Calculated properties

GaP (space group F-43m) doped with 7.7×10²⁰ cm⁻³ Zn occupying 3.12% of the Ga sublattice, periodic dopants in charge state q = 0, undoped lattice parameters from r2SCAN, w/o SOC | TASK on r2SCAN geometries (remark: not checked against measurements) | E_V − E_F: 0.220 eV | energy difference between the conduction band edge and the Fermi level (E_c − E_F): 2.556 eV
ZnSe (F-43m) with P on 3.12% of the Se sites (6.9×10²⁰ cm⁻³), periodic array of neutral dopants, at the undoped r2SCAN lattice, no spin-orbit coupling | r2SCAN (remark: not checked against measurements) | valence band maximum minus Fermi energy for the pristine crystal with an equal number of holes in the rigid-band picture: 0.143 eV | DOS(E_F) of the pristine host under equivalent rigid-band hole doping: 7.3e+21 per eV per cm³
BP (space group F-43m) doped with 6.7×10²⁰ cm⁻³ C occupying 1.56% of the P sublattice, periodic dopants in charge state q = 0, undoped lattice parameters from r2SCAN, w/o SOC | TASK on r2SCAN geometries (remark: not checked against measurements) | penetration of the Fermi level into the valence band of the impurity-free host with as many holes in a uniform negative background: 0.260 eV
3C-SiC (F-43m) with Be on 3.12% of the Si sites (1.5×10²¹ cm⁻³), periodic array of neutral dopants, at the undoped r2SCAN lattice, site symmetry 3m, no spin-orbit coupling | LAK on r2SCAN geometries (remark: not checked against measurements; another form is close in energy, and other methods may prefer it) | penetration of the Fermi level into the valence band of the impurity-free host with as many holes in a uniform negative background: 0.162 eV